Calculated properties

According to optB88-vdW, Pt substituting for Pd (next to 4 Mg and 8 Pd) in MgCoPd6 (P4/mmm) (1 in 24) has a density of states within about 0.4 eV of the Fermi level of 1.106 states/eV per atom, a spin polarisation near the Fermi level of -35.12 %, a net spin moment of the cell of 11.55 μB and a largest spin moment on one atom of 1.948 μB. According to HISS, orthorhombic Zn$_{3}$Cu$_{2}$ (Fdd2, no. 43) has a density of states within about 0.4 eV of the Fermi level of 0.154 states/eV per atom.